Computed values

PBEsol run on Ca3FeN3 (Cmcm) finished: near-Fermi-level density of states (DOS, window half-width ≈ 0.4 eV) = 0.459 states/eV per atom, spin polarisation of the electronic states near the Fermi level = 0.04 %, maximum local spin moment = 1.472 μ_B
HSE06 run on HfZr2PtAu2Al3 (Amm2), Ni substituting for Au, 1 in 8 finished: near-Fermi-level density of states (DOS, window half-width ≈ 0.4 eV) = 0.317 states/eV per atom
HSE06 run on HfGaAlTl (F222) finished: near-Fermi-level density of states (DOS, window half-width ≈ 0.4 eV) = 0.224 states/eV per atom
HSE06 run on Cu2Pd6Ge (C2/m), Bi incorporated on the Ge sublattice, 1 in 4 finished: near-Fermi-level density of states (DOS, window half-width ≈ 0.4 eV) = 0.329 states/eV per atom